First-principles data

## In3GaN4 (space group P-4m2), neutral N interstitial, 32-atom cell
r²SCAN results
net spin magnetisation per cell: 1.074 μB
highest spin magnetic moment among all atomic sites: 0.275 μB

## ZrTi3C3N (space group R3m), neutral C vacancy (site 1 of 3), 32-atom cell, from the pure elements
PET-OMat-S (machine-learned potential) results
formation energy E_f: 1.09 eV

## orthorhombic MgSnPAs (space group I2_12_12_1), substitutional germanium impurity at the arsenic site (Ge_As), on 1 of 8 sublattice sites
HISS results
remark: doubtful
computed largest eigenvalue gap in the neighborhood of the Fermi level: 0.854 eV

## monoclinic Ga5NPAs3 (0 1 0) (space group Cm), film 7.6 angstroms in thickness
HSEsol results
computed energy gap: 2.06 eV

## rhombohedral CoNiCu2 (11-20) (space group R-3m), film 3.7 angstroms in thickness
EAM (force field) results
γ_surf: 1.97 J m⁻²

## tetragonal UFe5Si3 (space group P4/mmm)
GGA-PBEsol results
remark: doubtful
DOS within ~0.4 eV of E_F: 1.062 states/eV per atom
spin polarization near the Fermi level: -30.53 %
highest spin magnetic moment among all atomic sites: 2.305 μB

## Fe6Ge2P (space group P-62m)
PBEsol+DMFT results
highest long-lived on-site d-electron moment in the paramagnetic (PM) phase: 1.869 μB
largest instantaneous d-electron local moment: 2.318 μB
effective mass enhancement: 3.786

## trigonal HgAlSCl (space group P3m1), substitutional gallium impurity at the mercury site (Ga_Hg), on 1 of 9 sublattice sites
rVV10 results
lattice constant a: 3.617 Å
c: 9.187 Å
mean dopant-site bond length (CN = 12): 3.663 Å
lattice volume change on a per-atom basis: -1.373 %

## monoclinic ordered Sn0.25Si0.25Ge0.5 (space group Pm), neutral germanium antisite on the silicon site (Ge_Si) (next to 4 Ge), pure-element reservoirs, 32-atom supercell
GGA-PBEsol results
formation energy E_f: -0.08 eV

## orthorhombic LuTaN2O (space group Pmc2_1), neutral nitrogen-site vacancy (V_N) (site 2 of 3), pure-element reservoirs, 40-atom supercell
HSE results
remark: doubtful: it includes the strain energy of another functional's geometry
formation energy E_f: 3.59 eV

## triclinic Pt4Pd5In4 (space group P-1), neutral platinum-site vacancy (V_Pt) (site 1 of 2), 26 atoms/cell
optB88-vdW results
DOS within ~0.4 eV of E_F: 0.436 states/eV per atom

## Fr2HCl (space group R-3m), neutral Cl vacancy, 28-atom cell
GGA-PBEsol results
remark: doubtful: the moment doesn't fit the electron count, so bands are partly filled on this k-mesh
net spin magnetisation per cell: 0.750 μB
highest spin magnetic moment among all atomic sites: 0.013 μB

## orthorhombic RuFeIr4 (1 1 0) (space group Pmmm), film 6.5 angstroms in thickness
GGA-PBEsol results
γ_surf: 2.61 J m⁻²

## cubic YAg2Al (1 1 0) (space group Fm-3m), film 7.1 angstroms in thickness
r²SCAN results
avg. NN distance r_NN: 2.873 Å
extent of the slab's atomic coordinates along the surface normal: 5.051 Å
minimum atomic pair distance r_min: 2.841 Å

## monoclinic lithium azide (space group C2/m)
M05 results
computed largest eigenvalue gap in the neighborhood of the Fermi level: 6.116 eV
computed energy separation between the highest filled and lowest empty states: 6.116 eV

## trigonal Au6CuInSn8 (space group P-3m1), neutral copper self-interstitial (Cu_i), pure-element reservoirs, 48-atom supercell
r²SCAN results
formation energy E_f: 0.14 eV

## orthorhombic Mo3Pd13 (space group Amm2), substitutional nickel impurity at the palladium site (Ni_Pd) (site 1 of 7), on 1 of 26 sublattice sites
MACE-MPA-0 (machine-learned potential) results
ΔE_sub: 0.29 eV

## rhombohedral Zr2TiVN4 (11-20) (space group R3m), film 6.2 angstroms in thickness
r²SCAN results
avg. NN distance r_NN: 2.025 Å
extent of the slab's atomic coordinates along the surface normal: 4.862 Å
minimum atomic pair distance r_min: 1.863 Å

## monoclinic ZnBi2O4 (space group C2/m), substitutional germanium impurity at the bismuth site (Ge_Bi), on 1 of 8 sublattice sites
DSH results
computed largest eigenvalue gap in the neighborhood of the Fermi level: 2.587 eV
computed energy separation between the highest filled and lowest empty states: 2.587 eV
net spin magnetisation per cell: 1 μB
highest spin magnetic moment among all atomic sites: 0.156 μB

## monoclinic vanadium(IV) oxyfluoride (space group P2_1/c), substitutional nitrogen impurity at the oxygen site (N_O), on 1 of 8 sublattice sites
r2SCAN+D3(BJ) results
net spin magnetisation per cell: 7 μB
highest spin magnetic moment among all atomic sites: 0.826 μB

## hexagonal Co3Ni3Cu (space group P6_3/m)
r²SCAN results
lattice constant a: 6.568 Å
c: 4.031 Å

## rhombohedral Sr3GeN3 (space group R-3), substitutional phosphorus impurity at the germanium site (P_Ge), on 1 of 6 sublattice sites
r²SCAN results
net spin magnetisation per cell: 1 μB
highest spin magnetic moment among all atomic sites: 0.016 μB

## ScHfCoZn (space group P4mm), Zr substituting for Hf, 25% Zr
GGA-PBEsol results
remark: doubtful
net spin magnetisation per cell: 1.224 μB
highest spin magnetic moment among all atomic sites: 0.396 μB

## Pd3Zn2O8 (space group C2/m)
MACE-MPA-0 (machine-learned potential) results
remark: without LO-TO splitting
highest Γ-point phonon frequency: 593 1/cm

## monoclinic VCdI4 (space group C2/m), sheet, 2L
v2-sregTM results
highest spin magnetic moment among all atomic sites: 2.592 μB

## CaPtGa2, (010) film, about 10 Å thick, with Sr for the outermost Ca
r²SCAN results
DOS within ~0.2 eV of E_F: 0.426 states/eV per atom

## orthorhombic TiMo2NbSe8 (space group Pmm2), neutral selenium-site vacancy (V_Se) (next to 2 Mo and 1 Ti), pure-element reservoirs, 24-atom supercell
MS-B86bl results
remark: doubtful: it includes the strain energy of another functional's geometry
formation energy E_f: 1.86 eV

## monoclinic BaPd2SnSb (space group P2_1/m)
GGA-PBEsol results
K_0: 82 GPa

## Nb2PtPd9 (space group P4/mmm), neutral Nb vacancy, 24-atom cell
HSE results
remark: doubtful
DOS within ~0.4 eV of E_F: 0.448 states/eV per atom

## orthorhombic CaRhZn (1 1 0) (space group Pnma), film 11.1 angstroms in thickness
HSE results
DOS within ~0.2 eV of E_F: 0.342 states/eV per atom

## trigonal Co2PtTe6 (space group P-31m)
GGA-PBEsol results
volume: 22.5 A^3/atom

## trigonal ordered SnS0.75Se0.5Te0.75 (space group P3m1), neutral sulfur antisite on the tin site (S_Sn) (site 2 of 4), pure-element reservoirs, 36-atom supercell
vdW-DF results
remark: doubtful: it includes the strain energy of another functional's geometry
formation energy E_f: 0.96 eV